Calculated properties

Q: What does PBEsol give for the band of the rock of CH3 bonded to Al (mixed with the rock of CH3 bonded to Al and Mo; the higher in wavenumber of 2 such; one mode per cell) at the reacting site after the step AlHMe2 → AlMe2* + H* on bare Mo(110) (1.1 nm² cell) (remark: such values missed their lab check in r2SCAN+rVV10; the product may have lower forms)?
A: The vibrational frequency in the harmonic approximation is 661 1/cm.

Q: What does r2SCAN+rVV10 give for a gain peak (mostly the antisymmetric deformation of CH3 bonded to N; the higher in wavenumber of 2 such) in the infrared difference spectrum (after less before, reacting groups only, field normal to the surface, 20 cm-1 line width) of the step O-H* + Mo(NMe2)4 → O-Mo(NMe2)3* + HNMe2 on α-cristobalite SiO2(101) slab bearing 4.9 single silanols (≡Si-OH) per square nanometer of surface (1.6 nm² per periodic cell) (remark: such values missed their lab check in r2SCAN+rVV10; the product may have lower forms)?
A: The vibrational frequency in the harmonic approximation is 1504 1/cm.

Q: What does HSE06 at r2SCAN's lattice give for B on In's site next to interstitial H in zinc-blende InP (F-43m) (charge +1, C3v symmetry, local vibrational mode: the highest of 10, mainly a stretch of P-H)?
A: The harmonic vibrational frequency (64-site supercell, single k-point) is 2385 1/cm.

Q: What does r2SCAN+rVV10 give for a loss peak (mostly the O-H stretch of weakly hydrogen-bonded OH bonded to Ga and W) in the infrared difference spectrum (after less before, reacting groups only, field normal to the surface, 20 cm-1 line width) of the step O-WF5* + H2O → O-WF4(OH)* + HF (earlier: WF6 binds at O-H and loses F as HF) on a-InGaZnO4 terminated by OH at an areal density of 6.9 nm⁻² (1.2 nm² per periodic cell) (remark: such values missed their lab check in r2SCAN+rVV10; one small patch, and a learned potential made the glass; the product may have lower forms)?
A: The vibrational frequency in the harmonic approximation is 3644 1/cm.

Q: What does r2SCAN+rVV10 give for the band of the Sn-H stretch of SnH bonded to three Si (one mode per cell) at the reacting site before the step H* + H* → H2(g) (at the two atoms of one dimer (Si-H and Sn-H)) on 2×1 Si(001) surface (clean except at the reaction site) (2.4 nm² per periodic cell)?
A: The vibrational frequency in the harmonic approximation is 1877 1/cm, the anharmonic wavenumber estimated from a Morse potential is 1808 1/cm and the harmonic frequency of the deuterated isotopologue (D replacing H) is 1333 1/cm.

Task: estimate the RPBE at r2SCAN's lattice result for N at an interstitial site in carbon (Fd-3m) (charge 0, C2v symmetry, local vibrational mode: the highest of 2, mainly a stretch of C-N).
Answer: vibrational frequency in the harmonic approximation 1850 1/cm

Task: estimate the PBEsol at r2SCAN's lattice result for a C-for-As substitution in cubic aluminum arsenide (charge -1, Td symmetry, local vibrational mode: the 2nd highest of 4, mostly of atoms other than the defect's C, 3-fold degenerate, in a phonon gap) (remark: its lab check passed, but had no case like this).
Answer: harmonic vibrational frequency (64-site supercell, single k-point) 305 1/cm

Q: What does rev-vdW-DF2 give for the band of the bend of GeH bonded to three Ge (8 modes per cell) at the reacting site after the step S-H* + HfCl4 → S-HfCl3* + HCl on Ge(100)-(2×1), with one SH and one H on each dimer, and every SH on the same side of the row (1.3 nm² cell) (remark: the product may have lower forms)?
A: The intensity-weighted ⟨ν̃_harm⟩ is 517 1/cm.